Q: What does BEEF-vdW give for Ta2MoAu (Fm-3m) (remark: without LO-TO splitting)?
A: The highest-frequency Γ mode without LO–TO splitting is 194 cm-1.